Calculated properties

amorphous 2:1:1 indium-gallium-zinc oxide, O atom (bonded to 1 In and 2 Ga; 2.92 Å from the defect) at an O vacancy (charge 0; the missing O was bonded to 3 In and 1 Zn; nearest metals Zn at 1.8 Å, In at 1.9 Å, In at 2.1 Å, In at 2.2 Å and In at 3.6 Å) | DFT (r2SCAN) (remark: not checked against measurements; a learned potential made the glass; includes a lasting rearrangement of the glass; with the core hole its sign may differ) | initial-state chemical shift of the O 1s binding energy from its mean in the defect-free film -0.05 eV | initial-state O 1s core-level shift (CLS) from the same atom's binding energy in the pristine structure 0.05 eV
amorphous InGaZnO4 of low density (5.24 g/cm³), O atom (bonded to 1 Ga and 2 Zn; 3.77 Å from the defect) at interstitial H (charge -1; as a hydroxyl; nearest metals Ga at 2.4 Å, Zn at 2.5 Å, Zn at 2.5 Å, In at 2.6 Å and In at 3.1 Å) | DFT (r2SCAN) (remark: not checked against measurements; a learned potential made the glass; metals trap two of the electrons, and in HSE06 such forms are almost never as stable as charge +1; includes a lasting rearrangement of the glass; without the cell's charged background, about 0.2 eV higher per unit of positive charge; with the core hole its sign may differ) | initial-state chemical shift of the O 1s binding energy from its mean in the defect-free film -0.53 eV | initial-state O 1s core-level shift (CLS) from the same atom's binding energy in the pristine structure -0.15 eV
amorphous 1:3:2 indium-gallium-zinc oxide, O atom (bonded to 1 In and 3 Zn; 3.56 Å from the defect) at interstitial H (charge -1; as a hydroxyl; nearest metals Ga at 2.4 Å, Zn at 2.5 Å, In at 3.1 Å, Ga at 3.4 Å and Zn at 3.7 Å) | DFT (r2SCAN) (remark: not checked against measurements; a learned potential made the glass; it may ionize in a larger cell; metals trap two of the electrons, and in HSE06 such forms are almost never as stable as charge +1; without the cell's charged background, about 0.2 eV higher per unit of positive charge; with the core hole its sign may differ) | initial-state chemical shift of the O 1s binding energy from its mean in the defect-free film -0.21 eV | initial-state O 1s core-level shift (CLS) from the same atom's binding energy in the pristine structure 0.02 eV
amorphous 1:1:2 indium-gallium-zinc oxide, O atom (bonded to 2 In and 2 Zn; 3.35 Å from the defect) at interstitial H (charge -1; as H on metal; nearest metals Ga at 1.7 Å, In at 1.9 Å, Zn at 2.7 Å, In at 3.1 Å and Zn at 3.2 Å) | DFT (r2SCAN) (remark: not checked against measurements; a learned potential made the glass; usually not the lowest form at this charge; without the cell's charged background, about 0.2 eV higher per unit of positive charge; with the core hole its sign may differ) | initial-state chemical shift of the O 1s binding energy from its mean in the defect-free film 0.01 eV | initial-state O 1s core-level shift (CLS) from the same atom's binding energy in the pristine structure 0.19 eV
amorphous Ga-Zn oxide (Ga:Zn = 2:1), O atom (bonded to 3 Ga; 3.22 Å from the defect) at an O vacancy (charge +2; the missing O was bonded to 2 Ga and 1 Zn; nearest metals Zn at 2.6 Å, Ga at 2.9 Å, Ga at 3.0 Å, Ga at 3.1 Å and Ga at 3.2 Å) | DFT (r2SCAN) (remark: not checked against measurements; a learned potential made the glass; without the cell's charged background, about 0.2 eV higher per unit of positive charge; with the core hole its sign may differ) | initial-state chemical shift of the O 1s binding energy from its mean in the defect-free film 0.34 eV | initial-state O 1s core-level shift (CLS) from the same atom's binding energy in the pristine structure -0.16 eV